Simulation summary

Calculations on ScHfZr3 in Cm with DFT (r2SCAN) yield a softest optical mode frequency at q = 0 (negative if unstable) of 83.29 cm-1.